We ran r2SCAN on an In atom (neighbours O at 2.08, 2.09, 2.18, 2.39 and 2.53 Å; nearest metal Zn at 3.24 Å; 1.98 Å from the defect) with the most spin in its sphere at an O vacancy (charge +1; the missing O was bonded to 3 In; nearest metals In at 2.0 Å, In at 2.0 Å, In at 2.2 Å, Ga at 3.5 Å and Zn at 3.7 Å) in amorphous In-Ga-Zn oxide (In:Ga:Zn = 3:1:2) (remark: not checked against measurements; a learned potential made the glass; this method's Ga and In couplings were 30 to 70% too small in two measured radicals; the isotropic part lacks core polarization; this form is never the stable one in HSE06) and found that its ¹¹⁵In Fermi contact hyperfine coupling is 1764 MHz, its ¹¹⁵In A-tensor principal value (smallest by absolute value) is 1710 MHz, its ¹¹⁵In hyperfine interaction along the principal axis of second-strongest coupling is 1712 MHz and its ¹¹⁵In A-tensor principal value (largest by absolute value) is 1871 MHz. We ran r2SCAN on an In atom (neighbours O at 2.07, 2.13, 2.17, 2.19 and 2.22 Å; nearest metal Zn at 3.06 Å; 4.19 Å from the defect) at an O vacancy (charge +1; the missing O was bonded to 1 In and 3 Zn; nearest metals Zn at 2.0 Å, In at 2.1 Å, Zn at 2.2 Å, Zn at 2.5 Å and Zn at 3.4 Å) in amorphous InGaZnO4 (remark: not checked against measurements; a learned potential made the glass; it may ionize in a larger cell; this method's Ga and In couplings were 30 to 70% too small in two measured radicals; the isotropic part lacks core polarization; this form is never the stable one in HSE06) and found that its ¹¹⁵In Fermi contact hyperfine coupling is 130 MHz, its ¹¹⁵In A-tensor principal value (smallest by absolute value) is 129 MHz, its ¹¹⁵In hyperfine interaction along the principal axis of second-strongest coupling is 130 MHz and its ¹¹⁵In A-tensor principal value (largest by absolute value) is 132 MHz. When the metal with the most spin at an O vacancy holding one H (charge 0; with one electron trapped on metals) in amorphous InGaZnO_x (In/Ga/Zn molar ratio 3/2/1) is calculated with r2SCAN (remark: not checked against measurements; a learned potential made the glass; this method's Ga and In couplings were 30 to 70% too small in two measured radicals; the isotropic part lacks core polarization; such forms are almost never the stable ones; most sites may ionize in a larger cell), the isotropic ¹¹⁵In hyperfine coupling (mean over 4 sites where that is In) is 3610 MHz, the lowest ¹¹⁵In Fermi contact hyperfine coupling over 4 sites where the metal in question is In is 2167 MHz, the maximum isotropic ¹¹⁵In hyperfine coupling constant among 4 sites where that atom is In is 5119 MHz and the scatter (1σ) of the isotropic ¹¹⁵In hyperfine coupling (over 4 sites where that is In) is 1474 MHz. We ran r2SCAN on an In atom (neighbours O at 2.06, 2.10, 2.17, 2.20 and 2.44 Å; nearest metal In at 3.29 Å; 1.91 Å from the defect) at an O vacancy (charge +1; the missing O was bonded to 4 In; nearest metals In at 1.9 Å, In at 2.2 Å, In at 2.3 Å, In at 2.6 Å and In at 3.6 Å) in amorphous form of In2O3 (remark: not checked against measurements; a learned potential made the glass; it may ionize in a larger cell; this method's Ga and In couplings were 30 to 70% too small in two measured radicals; the isotropic part lacks core polarization; this form is never the stable one in HSE06) and found that its ¹¹⁵In Fermi contact hyperfine coupling is 775 MHz, its ¹¹⁵In A-tensor principal value (smallest by absolute value) is 751 MHz, its ¹¹⁵In hyperfine interaction along the principal axis of second-strongest coupling is 752 MHz and its ¹¹⁵In A-tensor principal value (largest by absolute value) is 823 MHz. When an In atom (neighbours O at 2.15, 2.17, 2.17, 2.19, 2.20 and 2.26 Å; nearest metal Ga at 3.02 Å; 5.28 Å from the defect) at an O vacancy (charge +1; the missing O was bonded to 3 In; nearest metals In at 1.7 Å, In at 2.1 Å, In at 2.7 Å, In at 3.0 Å and In at 3.5 Å) in amorphous In-Ga-Zn oxide (In:Ga:Zn = 10:1:1) is calculated with HSE06 on r2SCAN geometries (remark: not checked against measurements; a learned potential made the glass; the structure isn't a minimum in HSE06; this method's Ga and In couplings were 30 to 70% too small in two measured radicals; the isotropic part lacks core polarization; this form is never the stable one in HSE06), the ¹¹⁵In Fermi contact hyperfine coupling is 31.6 MHz, the ¹¹⁵In A-tensor principal value (smallest by absolute value) is 29.1 MHz, the ¹¹⁵In hyperfine interaction along the principal axis of second-strongest coupling is 29.4 MHz and the ¹¹⁵In A-tensor principal value (largest by absolute value) is 36.2 MHz. We ran LAK on r2SCAN geometries on an In atom (neighbours O at 2.13, 2.14, 2.14, 2.15 and 2.38 Å; nearest metal In at 3.06 Å; 2.05 Å from the defect) at an O vacancy (charge +1; the missing O was bonded to 2 In and 2 Zn; nearest metals In at 1.7 Å, In at 2.1 Å, Zn at 2.4 Å, Zn at 2.7 Å and Zn at 2.9 Å) in amorphous InGaZnO_x (In/Ga/Zn molar ratio 5/1/6) (remark: not checked against measurements; a learned potential made the glass; it may ionize in a larger cell; the isotropic part lacks core polarization; this form is never the stable one in HSE06) and found that its ¹¹⁵In Fermi contact hyperfine coupling is 646 MHz, its ¹¹⁵In A-tensor principal value (smallest by absolute value) is 613 MHz, its ¹¹⁵In hyperfine interaction along the principal axis of second-strongest coupling is 615 MHz and its ¹¹⁵In A-tensor principal value (largest by absolute value) is 712 MHz. We ran r2SCAN on an In atom (neighbours O at 2.11, 2.13, 2.14, 2.15 and 2.16 Å; nearest metal Zn at 3.03 Å; 3.25 Å from the defect) at an O vacancy (charge +1; the missing O was bonded to 1 In, 1 Ga and 1 Zn; nearest metals Ga at 1.7 Å, In at 2.0 Å, Zn at 2.3 Å, In at 3.2 Å and Zn at 3.4 Å) in amorphous InGaZnO_x (In/Ga/Zn molar ratio 4/2/3) (remark: not checked against measurements; a learned potential made the glass; this method's Ga and In couplings were 30 to 70% too small in two measured radicals; the isotropic part lacks core polarization; this form is never the stable one in HSE06) and found that its ¹¹⁵In Fermi contact hyperfine coupling is -26.0 MHz, its ¹¹⁵In A-tensor principal value (smallest by absolute value) is -24.9 MHz, its ¹¹⁵In hyperfine interaction along the principal axis of second-strongest coupling is -25.7 MHz and its ¹¹⁵In A-tensor principal value (largest by absolute value) is -27.4 MHz. When an In atom (neighbours O at 2.04, 2.11, 2.15, 2.17, 2.24 and 2.25 Å; nearest metal Zn at 2.91 Å; 3.69 Å from the defect) at interstitial H (charge 0; as H on metal; nearest metals Zn at 1.7 Å, In at 1.9 Å, In at 3.4 Å, In at 3.5 Å and Zn at 3.6 Å) in amorphous InGaZnO_x (In/Ga/Zn molar ratio 3/1/1) is calculated with HSE06 on r2SCAN geometries (remark: a learned potential made the glass; the structure isn't a minimum in HSE06; this method's Ga and In couplings were 30 to 70% too small in two measured radicals; the isotropic part lacks core polarization; this form is never the stable one in HSE06), the ¹¹⁵In Fermi contact hyperfine coupling is -61.8 MHz, the ¹¹⁵In A-tensor principal value (smallest by absolute value) is -60.9 MHz, the ¹¹⁵In hyperfine interaction along the principal axis of second-strongest coupling is -61.3 MHz and the ¹¹⁵In A-tensor principal value (largest by absolute value) is -63.0 MHz. We ran r2SCAN on an In atom (neighbours O at 2.10, 2.12, 2.15, 2.24 and 2.32 Å; nearest metal Zn at 2.99 Å; 3.68 Å from the defect) at interstitial H (charge 0; as H on metal; nearest metals Zn at 1.7 Å, Zn at 1.8 Å, In at 2.9 Å, In at 3.3 Å and In at 3.5 Å) in amorphous InGaZnO_x (In/Ga/Zn molar ratio 2/1/2) (remark: a learned potential made the glass; the structure isn't a minimum in HSE06; this method's Ga and In couplings were 30 to 70% too small in two measured radicals; the isotropic part lacks core polarization; this form is never the stable one in HSE06) and found that its ¹¹⁵In Fermi contact hyperfine coupling is -40.3 MHz, its ¹¹⁵In A-tensor principal value (smallest by absolute value) is -39.5 MHz, its ¹¹⁵In hyperfine interaction along the principal axis of second-strongest coupling is -40.3 MHz and its ¹¹⁵In A-tensor principal value (largest by absolute value) is -41.1 MHz. When an In atom (neighbours O at 2.04, 2.11, 2.12, 2.27 and 2.40 Å; nearest metal Zn at 3.27 Å; 5.8 Å from the defect) at an O vacancy (charge +1; the missing O was bonded to 1 In and 3 Zn; nearest metals In at 1.8 Å, Zn at 1.9 Å, Zn at 2.2 Å, Zn at 2.6 Å and Zn at 3.3 Å) in amorphous oxide of In and Zn in the atomic ratio 1:1 is calculated with LAK on r2SCAN geometries (remark: not checked against measurements; a learned potential made the glass; it may ionize in a larger cell; the isotropic part lacks core polarization; this form is never the stable one in HSE06), the ¹¹⁵In Fermi contact hyperfine coupling is 49.8 MHz, the ¹¹⁵In A-tensor principal value (smallest by absolute value) is 49.0 MHz, the ¹¹⁵In hyperfine interaction along the principal axis of second-strongest coupling is 49.0 MHz and the ¹¹⁵In A-tensor principal value (largest by absolute value) is 51.4 MHz. We ran r2SCAN on an In atom (neighbours O at 2.08, 2.15, 2.18, 2.20, 2.26 and 2.31 Å; nearest metal Zn at 3.03 Å; 4.94 Å from the defect) at an O vacancy (charge +1; the missing O was bonded to 4 In; nearest metals In at 2.0 Å, In at 2.3 Å, In at 2.4 Å, In at 2.8 Å and Zn at 3.7 Å) in amorphous oxide of In and Zn in the atomic ratio 2:1 (remark: not checked against measurements; a learned potential made the glass; the structure isn't a minimum in HSE06; it may ionize in a larger cell; this method's Ga and In couplings were 30 to 70% too small in two measured radicals; the isotropic part lacks core polarization; this form is never the stable one in HSE06) and found that its ¹¹⁵In Fermi contact hyperfine coupling is 66.3 MHz, its ¹¹⁵In A-tensor principal value (smallest by absolute value) is 65.6 MHz, its ¹¹⁵In hyperfine interaction along the principal axis of second-strongest coupling is 65.7 MHz and its ¹¹⁵In A-tensor principal value (largest by absolute value) is 67.5 MHz. When an In atom (neighbours O at 2.03, 2.09, 2.10, 2.19 and 2.29 Å; nearest metal Zn at 3.12 Å; 4.39 Å from the defect) at an O vacancy (charge +1; the missing O was bonded to 3 Ga; nearest metals Ga at 1.8 Å, Ga at 2.4 Å, Ga at 2.8 Å, Ga at 2.9 Å and Ga at 3.1 Å) in amorphous In-Ga-Zn oxide (In:Ga:Zn = 1:4:1) is calculated with HSE06 on r2SCAN geometries (remark: not checked against measurements; a learned potential made the glass; this method's Ga and In couplings were 30 to 70% too small in two measured radicals; the isotropic part lacks core polarization; this form is never the stable one in HSE06), the ¹¹⁵In Fermi contact hyperfine coupling is 59.6 MHz, the ¹¹⁵In A-tensor principal value (smallest by absolute value) is 56.3 MHz, the ¹¹⁵In hyperfine interaction along the principal axis of second-strongest coupling is 56.8 MHz and the ¹¹⁵In A-tensor principal value (largest by absolute value) is 65.6 MHz.